[WC] BaCaRh2Ge2 [P4mm]: N(E) within ~0.2 eV of EF = 0.565 states/eV per atom
[LAK] tetragonal LaOsSi3 [No. 107], in the LaFeSi3 lattice: N(E) within ~0.2 eV of EF = 0.344 states/eV per atom
[LDA (VWN)] tetragonal RhIn2 [No. 123]: N(E) within ~0.2 eV of EF = 0.510 states/eV per atom, average Fermi velocity = 6.876 10⁵ m/s
[LDA] orthorhombic ordered TaW0.5Mo0.5N2 [No. 38]: N(E) within ~0.2 eV of EF = 0.404 states/eV per atom
[vdW-DF-cx+SOC] cubic NbRh [No. 221]: N(E) within ~0.2 eV of EF = 1.748 states/eV per atom
[PBEsol+U] cubic perovskite BaMoO3 [No. 221], under biaxial strain of +3.6% in the (001) plane: N(E) within ~0.2 eV of EF = 0.429 states/eV per atom, E_strained − E_unstrained = 30.76 meV per atom, half-trace of the in-plane stress tensor (compression negative) = 10.63 GPa
[WC] rhombohedral Lu2AgC [No. 166]: N(E) within ~0.2 eV of EF = 0.826 states/eV per atom, average Fermi velocity = 3.339 10⁵ m/s
[PBEsol] Mo2Ru3Ag2Rh [Amm2], on the lattice of Mo2Ru3Ir2Rh: N(E) within ~0.2 eV of EF = 0.682 states/eV per atom
[r2SCAN-L] rock-salt ScS, uniaxially strained by +3.6% along [110], zero transverse strain: N(E) within ~0.2 eV of EF = 0.571 states/eV per atom, average Fermi velocity = 6.650 10⁵ m/s, E_strained − E_unstrained = 11.71 meV per atom, uniaxial normal stress (compression negative) = 5.924 GPa
[r2SCAN] WCoRu [Imm2]: N(E) within ~0.2 eV of EF = 0.816 states/eV per atom, average Fermi velocity = 4.006 10⁵ m/s, spin polarisation in the vicinity of the Fermi level = -40.63 %, largest single-site spin moment (m_max) = 1.753 Bohr magnetons
[LDA] rhombohedral Ga2NAs [No. 160], under an applied pressure of 12 GPa: N(E) within ~0.2 eV of EF = 0.143 states/eV per atom
[vdW-DF-cx] monoclinic PdGeTe4 [No. 10]: N(E) within ~0.2 eV of EF = 0.590 states/eV per atom
[HSE06] rhombohedral Sn2Se3 [No. 166], in the Sn2Te3 lattice (remark: doubtful): N(E) within ~0.2 eV of EF = 0.300 states/eV per atom
[PBEsol] AgCu2Ga [P4/mmm], on the lattice of RhCu2Ga: N(E) within ~0.2 eV of EF = 0.276 states/eV per atom, average Fermi velocity = 10.89 10⁵ m/s
[r2SCAN+rVV10] VS2 [R-3m]: N(E) within ~0.2 eV of EF = 0.317 states/eV per atom, average Fermi velocity = 1.815 10⁵ m/s, spin polarisation in the vicinity of the Fermi level = 48.45 %, largest single-site spin moment (m_max) = 1.106 Bohr magnetons
[PBEsol] orthorhombic Ti2Ga3N5 [No. 44], in the Sc2Ga3N5 lattice: N(E) within ~0.2 eV of EF = 0.414 states/eV per atom